Within r²SCAN+U shifted to the HSE06 gap, Ag2NiCoF7 in Imma is found to have a refractive index at 589 nm (along a) of 1.67, a refractive index at 589 nm (along b) of 1.84 and a refractive index at 589 nm (along c) of 2.59. MgMn4Si8O22 in P-1 was studied in r²SCAN+U shifted to the HSE06 gap, where its refractive index at 589 nm equals 1.20. Within r²SCAN+rVV10 shifted to the HSE06 gap, NaCu2PaCl8 in P-1 is found to have a refractive index at 589 nm of 1.50 and a direct absorption at 589 nm of 10 per μm. K2LaNb6Cl18 in R-3 was studied in r²SCAN shifted to the HSE06 gap, where its refractive index at 589 nm equals 2.04. Cs3Ca2Cl6 in I4/mmm was studied in r²SCAN+rVV10 shifted to the HSE06 gap, where its refractive index at 589 nm (across c) equals 2.13 and its refractive index at 589 nm (along c) equals 1.95. Within r²SCAN shifted to the HSE06 gap, Rb3Ag2SrF9 in C2/m is found to have a refractive index at 589 nm of 0.78. KMnH2Cl8 in P-1 was studied in r²SCAN+U+rVV10 shifted to the HSE06 gap, where its refractive index at 589 nm (at 3° from a) equals 1.74, its refractive index at 589 nm (nearly perpendicular to the ab plane) equals 1.91 and its refractive index at 589 nm (at 9° from b) equals 2.12. Rb4NpPu3Te8 in R-3m was studied in r²SCAN+rVV10 shifted to the HSE06 gap, where its refractive index at 589 nm (across c) equals 3.19 and its refractive index at 589 nm (along c) equals 2.38. MgNi4O5(O2)2 in P2/c was studied in r²SCAN+U shifted to the HSE06 gap, where its refractive index at 589 nm equals 2.35. Rb2CrF8 in C2/m was studied in r²SCAN shifted to the HSE06 gap, where its refractive index at 589 nm (at 13° from a) equals 1.60 and its refractive index at 589 nm (at 37° from c) equals 1.68. Within r²SCAN+U shifted to the HSE06 gap, FeV2O5 in Cmcm is found to have a refractive index at 589 nm of 1.49. Within r²SCAN+rVV10 shifted to the HSE06 gap, Cs2PdI6 in I4/mmm is found to have a refractive index at 589 nm of 2.66. Within r²SCAN+rVV10 shifted to the HSE06 gap, Zr2AtCl5 in Amm2 is found to have a refractive index at 589 nm of 1.57. Within r²SCAN shifted to the HSE06 gap, Pb2OsO5(OH) in Cm is found to have a refractive index at 589 nm of 2.08. Within r²SCAN+rVV10 shifted to the HSE06 gap, Pd2N2F3 in C2/m is found to have a refractive index at 589 nm of 1.77. PaOBr in P2/m was studied in r²SCAN+rVV10 shifted to the HSE06 gap, where its refractive index at 589 nm (nearly perpendicular to the ab plane) equals 1.62, its refractive index at 589 nm (at 9° from a) equals 2.46 and its refractive index at 589 nm (along b) equals 3.94.